Computed values

ScClI2 (space group C2/m, #12) / r²SCAN+D3(BJ) / energy of formation -2.0 eV/atom
AcRhH6 (space group R-3m, #166) / DFT (PBEsol) / energy of formation -0.5 eV/atom